DFT results

Crystal, Space group, Method, Gravimetric heat capacity at constant volume (298 K) [J/(g K)]
Na(CH4ON2)Cl·H2O, C2, r²SCAN+rVV10, 1.22
ZnInAlTe2Se2, P1, r²SCAN+rVV10, 0.266
Mg2Te3O8, C2/c, r2SCAN, 0.441
fresnoite-type K2V3O8, -, r²SCAN+U, 0.680
MgFe3Cr8O16, P-4m2, r²SCAN+U, 0.586
CuC6H8O4·2H2O, P-1, r²SCAN+rVV10, 0.984
NbV3O8, Cm, r²SCAN+U, 0.590
FeH2P2O7, C2/c, r²SCAN+U, 0.725
cubic RbNiF3, -, r²SCAN+U, 0.553
K2CuBr3, Pnma, r²SCAN+rVV10, 0.384
Hf2TeS6, C2/m, r²SCAN+rVV10, 0.303
Ba2V2O7, P-1, r2SCAN, 0.427
MnHf4(PO4)6, R-3, r²SCAN+U, 0.428
Ca(H2SO4)2(HSO4)2, P-1, r²SCAN+rVV10, 0.830
Ni5SnO4(BO3)2, Pnma, r²SCAN+U, 0.524
Cs2Rb3KI6, C2/m, r²SCAN+rVV10, 0.224
Fe(C4H4N8)(SCN)2·2H2O, P-1, r²SCAN+rVV10, 0.907
AgGaSeS, Cc, r2SCAN, 0.322
Mg2HgSe3, Cc, r²SCAN+rVV10, 0.288
FeInF6, R-3, r²SCAN+U, 0.588
NaInO2, R-3m, r2SCAN, 0.489
LiAuF4, C2/c, r2SCAN, 0.439
Ga2SiSe, I-42d, r2SCAN, 0.368
SrBiCuSe3, P21/m, r²SCAN+rVV10, 0.244
Sr6Te5Se, C2/m, r²SCAN+rVV10, 0.236
hexagonal tungsten bronze-type AlF3, -, r2SCAN, 0.876
ZnFe(CO3)2, P-1, r²SCAN+U, 0.644
NaC3H2O3N3·H2O, P-1, r²SCAN+rVV10, 1.03
Cs3Fe2Br9, P63/mmc, r²SCAN+U+rVV10, 0.277
SrSO4, P6422, r2SCAN, 0.544
LiTl2RhBr6, P-3m1, r²SCAN+rVV10, 0.241
AgSO4·H2O, P-1, r²SCAN+rVV10, 0.593